free-standing (0001) film of 6 cation layers cut from layered hexagonal (P63/mmc) AlN, indexed with a = 3.3 Å, b = 3.3 Å, c = 4.1 Å, no adsorbates by HSE06 on r²SCAN+rVV10 geometries (remark: this method missed its lab check; the k-mesh can miss a band edge) → ionization energy from the bulk VBM averaged over both surfaces 5.46 eV
Bi2 O4 Pd1 (I4cm), at the r2SCAN equilibrium geometry by LAK (remark: it has a gap, or nearly one, in some functional, so may be no metal) → a-axis ρ₀λ figure of merit in the constant-mean-free-path approximation 102 ×10⁻¹⁶ Ω m², product of bulk resistivity and electron mean free path for current along c, with constant mean free path 71.4 ×10⁻¹⁶ Ω m², ρλ (constant λ, from direction-averaged σ) 89.2 ×10⁻¹⁶ Ω m²
Dy-doped zinc-blende GaN (33.3% of cations replaced), zero external stress, random alloy modelled by one Ga₃₂Dy₁₆N₄₈ SQS by HSE06 on r²SCAN+rVV10 geometries (remark: not checked against measurements) → E − Ewz 72.0 meV per formula unit
gaseous CuCl(PH3)⁺, doublet, cation of: chloro(phosphine)copper by ωB97X-D3(BJ) → zero-point energy correction 0.778 eV, harmonic wavenumber of the lowest-frequency vibration 32 cm^-1, max. harmonic vib. freq. 2560 cm^-1
F occupying the oxygen site in amorphous 1:2:1 In-Ga-Zn oxide, charge +1, as a fluoride ion, with F bonded to Ga at 1.97 Å, Ga at 2.10 Å, In at 2.53 Å by r²SCAN (remark: a learned potential made the glass) → highest harmonic LVM wavenumber of the defect in a rigid host 359 cm^-1, net Bader charge of that fluorine atom -0.80 e
interstitial hydrogen close to the interface between pseudomorphic Al₀.₅Ga₀.₅N and GaN(0001), GaN side of interface 1 ((0001) Ga face, adjoining Al₀.₅Ga₀.₅N), distance 5.3 Å, bonded neighbors 1 N for charge +1 and 3 Ga for charge -1 by HSE06 (remark: one site in one model; this method missed its lab check) → isotropic H-1 hyperfine coupling constant of the atom with the largest spin density, charge state 0 1200.0 MHz
electron-impact cracking of MgClI gas to MgI⁺ + Cl + 2e⁻ by r²SCAN-D4//ωB97X-D3(BJ) (remark: not checked against measurements) → thermochemical threshold at 0 K 12.18 eV
Ge-I, carbon interstitial migration, path: the lowest for long-range travel, charge 0 by HSE06 (remark: the same calculation in r2SCAN missed its lab check) → lowest principal value of the elastic dipole difference, saddle point minus orientation-averaged ground state (positive = expansive) -3.5 eV, second-largest eigenvalue of the migration dipole tensor P_sad − ⟨Pgs⟩, ground state averaged over its orientations, positive sign for dilation -1.1 eV, largest principal value of the saddle-point elastic dipole tensor relative to the orientationally averaged ground-state dipole tensor (positive for lattice expansion) 9.3 eV
gaseous La(iPrCp)2, name: bis(isopropylcyclopentadienyl)lanthanum by PBE0-D3(BJ)//ωB97X-D3(BJ) (remark: not checked against measurements; not a one-electron transition, so may not be a spectrum's first strong band) → vertical electron affinity (VEA) 0.35 eV
the reaction PF3* → PF2* + F* on Co/Si-terminated CoSi(100) by RPBE//rev-vdW-DF2 → activation energy from the adsorbed reactant 0.91 eV, saddle-point energy with respect to the gaseous reactant -0.39 eV
dissociation of SiCl₂N(C(CH₃)(NCH(CH₃)₂))(CH(CH₃)₂)* into iPr-amd* and SiCl₂* on Si-terminated NiSi₂(111), iPr-amd: N,N'-diisopropylacetamidinate by r²SCAN+rVV10//rev-vdW-DF2 (remark: not checked against measurements) → ΔrE for separately adsorbed species -0.03 eV
the reaction SiHF* → SiH* + F* on Si-terminated Mo3Si(110) by r²SCAN+rVV10//rev-vdW-DF2 (remark: not checked against measurements) → ΔrE for separately adsorbed species 0.19 eV